Simulation summary

Formula	Space group	System	Theory	Result
Ta2AlC	P63/mmc	V migration by the vacancy mechanism, on Al's site, paired with a vacancy of Al	PBEsol on r2SCAN geometries	local magnetic moment on V in the transition state 0 μB
Ti3SiC2	P63/mmc	substitutional vanadium on the Si site	PBEsol on r2SCAN geometries	V site moment, m(V) 0 μB